amorphous Zr2Al2O7, one N2 molecule
functional: transition-state theory on rev-vdW-DF2 on r²SCAN+rVV10 geometries
remark: not checked against measurements; a learned potential made the glass; for the intact gas, which may also react with the glass; uncertain by an order of magnitude or more; a real film may be far more permeable; in some cells the gas is partly an ion, which semilocal DFT favours, or one of the path's saddles is unconfirmed, so the barrier may be too low, or a lower path may be missing, or the barrier is only a lower bound for its path
lg P at 25 °C (permeability P in mol/(m·s·Pa), dilute permeant, median over 5 cells): -99.6
lg P at 200 °C (permeability P in mol/(m·s·Pa), dilute permeant, median over 5 cells): -68.6
lg P at 400 °C (permeability P in mol/(m·s·Pa), dilute permeant, median over 5 cells): -52.9

amorphous-phase WO3, one Ar atom, in the limiting constriction of one cell, whose centre lies 2.71 Å from the nearest atom of the undistorted network, shortest contact 2.97 Å for Ar···O
functional: transition-state theory on r²SCAN+rVV10
remark: not checked against measurements; a learned potential made the glass; its cells are open ones, with large voids; may hold only below about 10^5 Pa; a lower path may be missing; the top is approximate, as no saddle converged; uncertain by an order of magnitude or more; a real film may be far more permeable
decimal logarithm of the permeability P (mol m⁻¹ s⁻¹ Pa⁻¹) of that simulation cell in the dilute-gas limit at 25 °C: -11.6